DFT results

Sn2SiN4 (Imma); hybrid DFT (HSE06); density: 6.726 g/cm³; mean nearest-neighbour distance: 1.973 Å; length of lattice vector a: 6.033 Å; unit cell dimension b: 6.136 Å; cell parameter along the c axis: 8.578 Å; mean Si–neighbor distance (4 nearest neighbors): 1.943 Å
Te4As3PS2 (No. 8); rVV10; density: 5.144 g/cm³; mean nearest-neighbour distance: 2.622 Å; length of lattice vector a: 19.60 Å; unit cell dimension b: 3.960 Å; cell parameter along the c axis: 6.961 Å; interaxial angle β in the conventional cell: 97.34 degrees
Ca3LaRh4Sn8 (No. 8); DFT (r2SCAN); density: 7.434 g/cm³; mean nearest-neighbour distance: 2.810 Å; length of lattice vector a: 8.773 Å; unit cell dimension b: 14.96 Å; cell parameter along the c axis: 5.934 Å; interaxial angle β in the conventional cell: 111.7 degrees
Li4Si2TeSe4S (Cm); DFT-PBEsol; density: 3.361 g/cm³; mean nearest-neighbour distance: 2.349 Å; length of lattice vector a: 7.098 Å; unit cell dimension b: 12.14 Å; cell parameter along the c axis: 6.423 Å; interaxial angle β in the conventional cell: 93.03 degrees
MgCdZn8O10 (No. 65); hybrid DFT (HSE06); density: 6.677 g/cm³; mean nearest-neighbour distance: 2.108 Å; length of lattice vector a: 4.354 Å; unit cell dimension b: 21.52 Å; cell parameter along the c axis: 4.352 Å; mean Mg–neighbor distance (6 nearest neighbors): 2.160 Å
HfPdBi (No. 189); DFT (r2SCAN); density: 13.11 g/cm³; mean nearest-neighbour distance: 2.794 Å; length of lattice vector a: 7.166 Å; cell parameter along the c axis: 4.219 Å; mean Bi–neighbor distance (9 nearest neighbors): 2.894 Å
Cu2CdSiTe3S (No. 7); hybrid DFT (HSE06); density: 5.484 g/cm³; mean nearest-neighbour distance: 2.399 Å; length of lattice vector a: 6.899 Å; unit cell dimension b: 7.166 Å; cell parameter along the c axis: 10.76 Å; interaxial angle β in the conventional cell: 129.0 degrees
Sr2Pb4Te3Se3 (No. 12); hybrid DFT (HSE06); density: 6.831 g/cm³; mean nearest-neighbour distance: 3.156 Å; length of lattice vector a: 23.49 Å; unit cell dimension b: 4.525 Å; cell parameter along the c axis: 7.879 Å; interaxial angle β in the conventional cell: 109.5 degrees
HfTiVTa2C5 (No. 6); DFT (r2SCAN); density: 10.77 g/cm³; mean nearest-neighbour distance: 2.170 Å; length of lattice vector a: 5.426 Å; unit cell dimension b: 3.131 Å; cell parameter along the c axis: 12.83 Å; interaxial angle β in the conventional cell: 98.14 degrees
Y4Co2InGa3 (No. 8); DFT-PBEsol; density: 6.507 g/cm³; mean nearest-neighbour distance: 2.615 Å; length of lattice vector a: 10.89 Å; unit cell dimension b: 3.760 Å; cell parameter along the c axis: 10.79 Å; interaxial angle β in the conventional cell: 112.8 degrees
Y7Ni2TeSe (No. 44); DFT (r2SCAN); density: 5.572 g/cm³; mean nearest-neighbour distance: 2.899 Å; length of lattice vector a: 3.859 Å; unit cell dimension b: 15.37 Å; cell parameter along the c axis: 9.510 Å; mean Te–neighbor distance (7 nearest neighbors): 3.156 Å
YScGa2O6 (No. 147); hybrid DFT (HSE06); density: 5.308 g/cm³; mean nearest-neighbour distance: 1.979 Å; length of lattice vector a: 5.871 Å; cell parameter along the c axis: 11.61 Å; mean Y–neighbor distance (7 nearest neighbors): 2.313 Å; mean Sc–neighbor distance (7 nearest neighbors): 2.219 Å
CrRh2Pt3 (No. 8); DFT-PBEsol; density: 16.73 g/cm³; mean nearest-neighbour distance: 2.611 Å; length of lattice vector a: 10.03 Å; unit cell dimension b: 2.700 Å; cell parameter along the c axis: 6.417 Å; interaxial angle β in the conventional cell: 105.7 degrees
Sc5PBi2As2 (No. 44); DFT (r2SCAN); density: 5.993 g/cm³; mean nearest-neighbour distance: 2.763 Å; length of lattice vector a: 3.962 Å; unit cell dimension b: 5.722 Å; cell parameter along the c axis: 20.13 Å; mean Bi–neighbor distance (6 nearest neighbors): 2.908 Å
Hf2SnSiO8 (No. 44); DFT (r2SCAN); density: 7.835 g/cm³; mean nearest-neighbour distance: 1.906 Å; length of lattice vector a: 6.542 Å; unit cell dimension b: 6.636 Å; cell parameter along the c axis: 6.168 Å; mean Sn–neighbor distance (6 nearest neighbors): 2.065 Å
Nb4RuRhAl6 (P-3m1); DFT (r2SCAN); density: 6.616 g/cm³; mean nearest-neighbour distance: 2.601 Å; length of lattice vector a: 5.194 Å; cell parameter along the c axis: 7.924 Å; mean Rh–neighbor distance (6 nearest neighbors): 2.489 Å; mean Ru–neighbor distance (6 nearest neighbors): 2.505 Å
SrAuO2 (R-3m); DFT (r2SCAN); density: 6.609 g/cm³; mean nearest-neighbour distance: 2.061 Å; mean Sr–neighbor distance (6 nearest neighbors): 2.507 Å
Al12CoNi2 (No. 12); DFT-PBEsol; density: 3.670 g/cm³; mean nearest-neighbour distance: 2.458 Å; length of lattice vector a: 7.756 Å; unit cell dimension b: 10.90 Å; cell parameter along the c axis: 5.356 Å; interaxial angle β in the conventional cell: 92.41 degrees
TlInAs2P4Se12 (P1); hybrid DFT (HSE06); density: 4.405 g/cm³; mean nearest-neighbour distance: 2.307 Å; length of lattice vector a: 6.846 Å; unit cell dimension b: 8.278 Å; cell parameter along the c axis: 10.27 Å; mean Tl–neighbor distance (12 nearest neighbors): 3.701 Å
Sc8Te3Se9 (C2); hybrid DFT (HSE06); density: 4.705 g/cm³; mean nearest-neighbour distance: 2.709 Å; length of lattice vector a: 11.11 Å; unit cell dimension b: 7.867 Å; cell parameter along the c axis: 12.94 Å; interaxial angle β in the conventional cell: 114.9 degrees
Mg8S6TeSe (No. 121); hybrid DFT (HSE06); density: 2.539 g/cm³; mean nearest-neighbour distance: 2.485 Å; length of lattice vector a: 5.806 Å; cell parameter along the c axis: 23.02 Å; mean Se–neighbor distance (4 nearest neighbors): 2.561 Å; mean Te–neighbor distance (4 nearest neighbors): 2.716 Å
Ta10AlZn (No. 12); DFT (r2SCAN); density: 15.01 g/cm³; mean nearest-neighbour distance: 2.810 Å; length of lattice vector a: 8.991 Å; unit cell dimension b: 6.912 Å; cell parameter along the c axis: 7.136 Å; interaxial angle β in the conventional cell: 108.3 degrees
CsKIn2F6 (No. 146); DFT (r2SCAN); density: 4.352 g/cm³; mean nearest-neighbour distance: 2.292 Å; length of lattice vector a: 6.623 Å; cell parameter along the c axis: 15.54 Å; mean K–neighbor distance (6 nearest neighbors): 2.782 Å; mean Cs–neighbor distance (6 nearest neighbors): 3.090 Å
Co2Rh3NiAl6 (No. 71); DFT-PBEsol; density: 7.241 g/cm³; mean nearest-neighbour distance: 2.512 Å; length of lattice vector a: 4.127 Å; unit cell dimension b: 5.805 Å; cell parameter along the c axis: 12.39 Å; mean Rh–neighbor distance (8 nearest neighbors): 2.523 Å